Task: estimate the r2SCAN result for the (10-10) facet of TcFe12 (R-3).
Answer: surface energy γ 2.62 J/m2

Q: What does r2SCAN give for the (130) surface of Hf3GeN (Cmcm)?
A: The surface energy γ is 1.63 J/m2.

Q: What does r²SCAN+rVV10 give for the (11-2) facet of Ag3InI6 (C2)?
A: The surface energy γ is 0.22 J/m2.

Task: estimate the r2SCAN result for the (130) facet of Ca2Ni7P4 (Pmn2_1) (no spin).
Answer: surface energy γ 1.27 J/m2